First-principles data

HSE12 gives Sr2Au3Ag4 (space group Fmmm) (on the lattice of Sr2Pd3Ag4) a D(E) averaged from about 0.2 eV below to about 0.2 eV above EF of 0.246 states/eV per atom.
r2SCAN gives BaCaGeS4 (space group P21/m) (-3% uniaxial strain along [100], other dimensions held) an electron effective mass m* of 0.84 m0.